Compound; Space group; Method; Remark; Result
Bi2Sb2TeSe5(301) surface; P21/m; r²SCAN+rVV10; -; surface energy 0.30 J/m²
TiNb3Se6; P6322; r²SCAN+rVV10; the magnetic order is undecided; magnetic moment 0.10 μB per atom